Simulation summary

1. Ca3BN2I3 (#155): r2SCAN+rVV10 Pugh's ductility index (B/G) 1.80, speed of longitudinal sound waves 3.52 km/s, shear wave velocity 1.99 km/s, mean acoustic wave velocity 2.21 km/s, Debye temp. 219 K, minimum phonon thermal conductivity 0.46 W m-1 K-1
2. ZrNiGa5 (#123): r2SCAN (remark: metallic, and in good metals electrons carry most of the heat) Pugh's ductility index (B/G) 2.51, speed of longitudinal sound waves 4.80 km/s, shear wave velocity 2.45 km/s, mean acoustic wave velocity 2.75 km/s, Debye temp. 324 K, minimum phonon thermal conductivity 0.85 W m-1 K-1
3. Mg4NiAg3 (P4/mmm): r2SCAN (remark: metallic, and in good metals electrons carry most of the heat) Pugh's ductility index (B/G) 2.33, speed of longitudinal sound waves 4.51 km/s, shear wave velocity 2.36 km/s, mean acoustic wave velocity 2.64 km/s, Debye temp. 306 K, minimum phonon thermal conductivity 0.78 W m-1 K-1
4. CaBi2FeO6 (#146): r2SCAN+U Pugh's ductility index (B/G) 2.73, speed of longitudinal sound waves 4.80 km/s, shear wave velocity 2.38 km/s, mean acoustic wave velocity 2.67 km/s, Debye temp. 331 K, minimum phonon thermal conductivity 0.92 W m-1 K-1
5. LiTaO3 (#160): r2SCAN Pugh's ductility index (B/G) 3.10, speed of longitudinal sound waves 6.19 km/s, shear wave velocity 2.94 km/s, mean acoustic wave velocity 3.31 km/s, Debye temp. 427 K, minimum phonon thermal conductivity 1.3 W m-1 K-1 [lab value: LiTaO3 (R3c): longitudinal speed of sound = 6.16 km/s, Debye temperature = 452 K (single crystal, diffraction); LiTaO3 (trigonal, R3c): transverse speed of sound = 3.514 km/s (298 K, Hill average of measured adiabatic single-crystal elastic constants)]
6. BaMn(PO4)2 (#147): r2SCAN+U Pugh's ductility index (B/G) 1.28, speed of longitudinal sound waves 5.60 km/s, shear wave velocity 3.47 km/s, mean acoustic wave velocity 3.82 km/s, Debye temp. 488 K, minimum phonon thermal conductivity 1.3 W m-1 K-1
7. Pd3CuSb8 (#148): r2SCAN (remark: metallic, and in good metals electrons carry most of the heat) Pugh's ductility index (B/G) 2.51, speed of longitudinal sound waves 4.08 km/s, shear wave velocity 2.08 km/s, mean acoustic wave velocity 2.33 km/s, Debye temp. 244 K, minimum phonon thermal conductivity 0.57 W m-1 K-1
8. Ca2Ag3Al (P63/mmc): r2SCAN (remark: metallic, and in good metals electrons carry most of the heat) Pugh's ductility index (B/G) 2.06, speed of longitudinal sound waves 4.31 km/s, shear wave velocity 2.34 km/s, mean acoustic wave velocity 2.61 km/s, Debye temp. 280 K, minimum phonon thermal conductivity 0.65 W m-1 K-1